Calculated properties

transition-state theory on rev-vdW-DF2//r2SCAN+rVV10 predicts that the reaction Hf(NMe2)4 → HfC8H24N4(H)* (in which the surface's O-H bond parts, with what it took from the surface in brackets; Hf(NMe2)4 = tetrakis(dimethylamido)hafnium) at a full inhibitor layer of dichlorodimethylsilane (bound by SiMe2Cl2 + H* → SiC2H6Cl* + HCl; 3.3 per nm²) on amorphous HfO2 surface bearing 6.7 OH groups per nm² (lateral cell area 1.19 nm², under 10 Pa of gas) (remark: not checked against measurements; one patch of a glass that a learned potential made; the product can fall back, so it assumes a further step that takes 1 s; with estimated vibrations) has a log10 of net reaction events per site per second at 150 °C, disregarding competing reactions of -19.9, a log10 of net reaction events per site per second at 250 °C, disregarding competing reactions of -20.1 and a log10 of net reaction events per site per second at 350 °C, disregarding competing reactions of -20.2.
transition-state theory on rev-vdW-DF2//r2SCAN+rVV10 predicts that the reaction Mo(MeCp)(CO)2(NO) → O* + C8H7MoNO2* (Mo(MeCp)(CO)2(NO) = dicarbonyl(methylcyclopentadienyl)(nitrosyl)molybdenum) at a full inhibitor layer of butanethiol (bound by BuSH → C4H9S* + ½ H2; 6.1 per nm²) on bare W(110) (1.48 nm² cell, gas at 10 Pa) (remark: not checked against measurements; a structure isn't fully relaxed; from a constrained structure, not a true saddle; the final products' energy is unknown; the inhibitors move aside, over an unknown barrier; with estimated vibrations) has a log10 of net reaction events per site per second at 150 °C, disregarding competing reactions of -63.1, a log10 of net reaction events per site per second at 250 °C, disregarding competing reactions of -52.1 and a log10 of net reaction events per site per second at 350 °C, disregarding competing reactions of -44.5.
transition-state theory on r2SCAN+rVV10 gives the reaction [C6H6N]* + ZrCl4 → Cl* + [C6H6N]ZrCl3 at a full inhibitor layer of aniline (bound by aniline → C6H6N* + ½ H2; 4.5 per nm²) on clean TiN (100) facet (lateral cell area 1.78 nm², under 10 Pa of gas) (remark: not checked against measurements; from a constrained structure, not a true saddle; in the adsorbed product the ligand only bridges to the surface; the constraint may raise the top; with estimated vibrations) a log10 of net reaction events per site per second at 150 °C, disregarding competing reactions of -13.4, a log10 of net reaction events per site per second at 250 °C, disregarding competing reactions of -11.1 and a log10 of net reaction events per site per second at 350 °C, disregarding competing reactions of -9.5.
transition-state theory on ωB97M-V//r2SCAN+rVV10 predicts that the reaction O-H* + Ir(acac)3 → O-Ir(acac)2* + Hacac (Ir(acac)3 = tris(acetylacetonato)iridium) at a full inhibitor layer of (dimethylamino)trimethylsilane (bound by SiMe3(NMe2) + H* → SiC3H9* + C2H7N; 0.7 per nm²) on methylated amorphous SiO2 as a model for SiOCH, with 2.8 Si–CH3 nm⁻² and 1.4 OH nm⁻² (lateral cell area 1.45 nm², under 10 Pa of gas) (remark: not checked against measurements; crowded by its periodic images; one patch of a glass that a learned potential made; the slab may have a lower form; with estimated vibrations) has a log10 of net reaction events per site per second at 250 °C, disregarding competing reactions of -19.5 and a log10 of net reaction events per site per second at 350 °C, disregarding competing reactions of -16.2.
transition-state theory on r2SCAN+rVV10 predicts that the reaction Si(OH)(OtBu)3 → Si(OtBu)3* + OH* (Si(OH)(OtBu)3 = tris(tert-butoxy)(hydroxy)silane) on bare Cu(111) (1.48 nm² cell, gas at 10 Pa) (remark: this method missed its lab check on sticking probabilities; the product can fall back, so it assumes a further step that takes 1 s; with estimated vibrations) has a log10 of net reaction events per site per second at 150 °C, disregarding competing reactions of -10.1, a log10 of net reaction events per site per second at 250 °C, disregarding competing reactions of -10.5, a log10 of net reaction events per site per second at 350 °C, disregarding competing reactions of -11.4 and a log10 of net reaction events per site per second at 450 °C, disregarding competing reactions of -11.9.
transition-state theory on rev-vdW-DF2//r2SCAN+rVV10 predicts that the reaction HfCpCl3 → Hf(C5H5)Cl2* + Cl* (HfCpCl3 = trichloro(cyclopentadienyl)hafnium) at a full inhibitor layer of bis(dimethylamino)dimethylsilane (bound by SiMe2(NMe2)2 → SiC6H17N2* + ½ H2; 1.9 per nm²) on bare Ru(0001) (1.57 nm² cell, gas at 10 Pa) (remark: not checked against measurements; from a constrained structure, not a true saddle; the inhibitors move aside, over an unknown barrier; the top may be a constrained point on the way into the layer; with estimated vibrations) has a log10 of net reaction events per site per second at 150 °C, disregarding competing reactions of -12.2, a log10 of net reaction events per site per second at 250 °C, disregarding competing reactions of -10.2 and a log10 of net reaction events per site per second at 350 °C, disregarding competing reactions of -8.9.